First-principles data

Within HSEsol+SOC, the (100) facet of TiCsSeS$_{2}$ (space group P$\bar{1}$, triclinic) (16.1-Å-thick slab) is found to have an electron affinity χ of 3.73 eV.
The (100) facet of AgKF$_{5}$ (space group C2/m, monoclinic) (12.7-Å-thick slab) was studied in r2SCAN+D3(BJ), where its workfunction equals 8.91 eV.
Within DFT (LDA), the (100) surface of Mo3IrPt2 (space group P2/m) (9.7 Å film) (remark: doubtful: it includes the strain energy of another functional's geometry) is found to have a specific surface energy of 3.02 J m⁻².
AgRh5Co6Al4 (space group Cm) was studied in HSEsol, where its magnetic moment equals 0.82 μ_B/atom.
Within r2SCAN+rVV10+SOC, Pt4Au5 (space group I4/mmm) is found to have a N(E) within ~0.4 eV of E$_{F}$ of 0.679 states/eV per atom.
The (10$\bar{1}$0) facet of AlZrMg (space group P$\bar{6}$2m, hexagonal) (20.4-Å-thick slab) was studied in mTASK, where its N(E) within ~0.2 eV of E$_{F}$ equals 0.593 states/eV per atom.
Within DFT-HSE06, the (110) surface of Y3ScAl4 (space group P4/mmm) (12.4 Å film) is found to have a workfunction of 3.55 eV.
The (0001) facet of Pt$_{6}$Y$_{2}$Si (space group R$\bar{3}$m, rhombohedral) (5.8-Å-thick slab) was studied in mBEEF, where its workfunction equals 4.92 eV.
Within DFT-r2SCAN, the (100) surface of TiVW (space group P4/nmm) (9.3 Å film) is found to have a specific surface energy of 2.61 J m⁻².
Within PBEsol+DMFT, Co$_{2}$Sc$_{2}$Si (space group Immm, orthorhombic) is found to have a largest long-lived d-shell local moment in the paramagnetic state of 0.142 Bohr magnetons, a highest instantaneous on-site magnetic moment of the d electrons of 1.391 Bohr magnetons and a mass enhancement factor of 1.207.
The (100) facet of C49 hafnium digermanide (5.7-Å-thick slab) was studied in DFT-PBEsol (remark: doubtful: the cell's symmetry or starting geometry may have kept it from a lower structure), where its specific surface energy equals 1.88 J m⁻².
Within MS-PBEl, iodine substituting for sulfur (I$_{S}$) (next to 1 Mo and 2 W) in MoWS$_{2}$Se$_{2}$ (space group Pmm2, orthorhombic) (substitution level 1/8) (remark: doubtful: it includes the strain energy of another functional's geometry) is found to have a substitution energy E$_{sub}$ of 2.34 eV.